r2SCAN+rVV10 gives GaN (wurtzite), Gd content 8.33% of cation sites ((0001) film at -1% biaxial strain, one quasi-random Ga44Gd4N48 cell) a crystallographic density of 6.477 g/cc, an effective frequency of polar phonons polarised perpendicular to c of 544 cm-1 and an effective polar phonon frequency parallel to c of 508 cm-1. HSE06 ΔSCF on r2SCAN+rVV10 geometries predicts that a C atom (bonded to 3 H and C) of intact adsorbed Si(nPr)(OMe)3 on amorphous SiO$_2$ after drying, with 1.4 free OH/nm² and exposed, strained Si centers (coverage 0.69 per nm²) (remark: its lab check passed, but had no case like this; one small patch, and a learned potential made the glass; the surface is metastable, as it has a lower form) has a C 1s core-level binding energy (CLBE, from the surface's pre-adsorption vacuum level, aligned to one measured peak) of 291.04 eV. r2SCAN gives an O atom (bonded to 2 Ga and 2 Zn; 2.82 Å from the defect) at interstitial H (charge -1; as a hydroxyl; nearest metals Ga at 2.4 Å, Ga at 2.5 Å, Zn at 2.5 Å, Zn at 2.7 Å and In at 2.9 Å) in InGaZnO$_4$ in a low-density amorphous state at 5.53 g/cm³ (remark: not checked against measurements; a learned potential made the glass; metals trap two of the electrons, and in HSE06 such forms are almost never as stable as charge +1; includes a lasting rearrangement of the glass; without the cell's charged background, about 0.2 eV higher per unit of positive charge; with the core hole its sign may differ) an O 1s BE shift (initial state only) vs. mean O BE of the defect-free film of -0.13 eV and an initial-state O 1s core-level binding energy shift relative to the same atom in the defect-free structure of 0.03 eV. RPBE//rev-vdW-DF2 gives the reaction Ti(CH3CH(CH3)O)2* → Ti(CH3CH(CH3)O)* + CH3CH(CH3)O* on Si-terminated C49-TiSi2(021) (axes a < c < b) (remark: the surface itself rearranges; the top lies below the separated reactants or products) a reaction barrier measured from the adsorbed reactant of -0.02 eV. PBEsol gives randomly placed interstitial N atoms in Co in P63/mmc (3.1 per 100 lattice sites, begun with parallel moments) a rough proportion of the projected density of states (PDOS) at the Fermi energy due to cobalt of 100 % and a rough proportion of the projected density of states (PDOS) at the Fermi energy due to nitrogen of 0.0 %. HSE06 ΔSCF on r2SCAN+rVV10 geometries gives an O atom (in C7H6O; bonded to C, and to Si of the surface) of reacted benzaldehyde (inserted into a surface Si-Si bond) on Si(100)(2×1) with 0.5 ML OH and 0.5 ML H paired on each dimer, with OH confined to one side of the row (coverage 0.85 per nm²) (remark: not checked against measurements; other products may be lower) a core-level O 1s binding-energy shift (relative to O bonded to C in gaseous benzaldehyde) of -1.28 eV. r2SCAN+rVV10 on rev-vdW-DF2 geometries predicts that an ordered monolayer of the alkyne C20H38 (R-C≡CH → RCC* + ½ H2, R = octadecyl) on bare (111)-oriented copper surface (remark: this kind of calculation missed its lab check) has a surface coverage that minimizes the energy per molecule (out of 3.64, 4.55 and 5.21) of 3.64 molecules/nm². r2SCAN+rVV10 predicts that a polar o-phase (Pca21) HfO$_2$ (011) film with 10 layers of metal ions and vacuum on both sides (polar axis c, bare) (remark: not checked against measurements; it may have no barrier to the lower form; only metastable; the k-mesh can miss a band edge) has an E$_{ea}$ relative to the bulk conduction-band edge (positively polarised face) of -0.04 eV and an electron affinity from the bulk CBM at the negative polar surface of 2.89 eV. ωB97M-V//r2SCAN+rVV10 predicts that bis(tert-butylimido)bis(dimethylamido)molybdenum adsorbed on a-Al$_2$O$_3$ with a surface OH coverage of 7.2 per nm² (2.22 nm² cell) (remark: not checked against measurements; includes a surface proton's move; one patch of a glass that a learned potential made; the slab has a lower form) has an E$_{ads}$ of the molecule (negative = bound) of -1.79 eV. PBEsol predicts that Ru vacancy in Ru in P63/mmc (remark: the same calculation in r2SCAN missed its lab check on diffusion in compounds, but not in pure metals) has an E$_{form}$ of 3.11 eV. PBEsol gives the band of the C-C stretch of CH bonded to two C and Hf (mixed with the bend of CH bonded to two C and Hf; the highest in wavenumber of 3 such; one mode per cell) at the reacting site after the step N-H* + Hf(MeCp)2Me(OMe) → N-Hf(MeCp)2(OMe)* + CH4 on β-Si$_3$N$_4$(0001) with surface densities of 6.0 nm⁻² for NH$_2$ and 6.0 nm⁻² for NH (1.5 nm² cell) (remark: such values missed their lab check in r2SCAN+rVV10; the product may have lower forms) a harmonic vibrational frequency of 1496 cm-1. HSE06 gives a sulfur-for-oxygen substitution in MgO (remark: a charge may not be stable; a further charge may be stable) a highest stable charge state of 3 e.